Computed values

## Mo3S2Se6W in #187, Te_S, 1 in 6
HSE12s results
computed widest DOS gap near the Fermi level E_F: 0.975 eV
computed energy separation between the highest filled and lowest empty states: 0.975 eV

## AgAl4Cu2 in #107, (100) face, 4.1 Å film
r2SCAN results
remark: doubtful: the cell's symmetry or starting geometry may have kept it from a lower structure
vacuum work function: 4.3 eV

## Br2CaClNa in #63
SCAN0 results
computed widest DOS gap near the Fermi level E_F: 6.589 eV
computed energy separation between the highest filled and lowest empty states: 6.589 eV

## FeIr2 in #12, (100) face, 14.0 Å film
r2SCAN results
remark: not the ground state
net magnetic moment μ: 1.2 μB/atom

## Ti4C3O in R-3m, (11-20) surface, 7.6 Å film
r²SCAN+rVV10 results
computed energy band gap: 0.0 eV

## Ba4F14Zn3 in #189
r2SCAN results
D_calc: 5.207 g/cm³
mean nearest-neighbor separation: 2.189 Å
length of lattice vector a: 7.078 Å
lattice parameter c: 7.435 Å
avg. distance from Ba to its 9 NNs: 2.721 Å

## Cu2HfTi3 in #99, (110) face, 4.2 Å film
HSE06 results
electronic DOS in a window of about ±0.2 eV centered on the Fermi energy: 0.998 states/eV per atom

## S3Sc6Se2 in #12, (010) face, 5.5 Å film
r2SCAN results
electronic DOS in a window of about ±0.2 eV centered on the Fermi energy: 0.861 states/eV per atom